Computed values

According to HSE06, ZnInGaO$_{4}$ (R3m, #160) (modeled as an ordered structure, oxygen site surrounded by 1 Ga and 3 Zn atoms) has an on-site IFC of O (softest axis) of 13.5 eV/Å², an intermediate principal value of the onsite force-constant tensor Φ$_{ii}$ of the oxygen atom of 13.5 eV/Å² and an on-site spring constant k$_{max}$ of oxygen in the direction of greatest stiffness of 13.7 eV/Å².